compound & space group & functional & result \\
\hline
GdSiI & P-3m1 & r2SCAN+rVV10 & atomic volume 27.8 Å³ per atom \\
RbGaGeAs$_4$ & Pnma, orthorhombic & r2SCAN+rVV10 & ΔE$_f$ -0.37 eV atom⁻¹ \\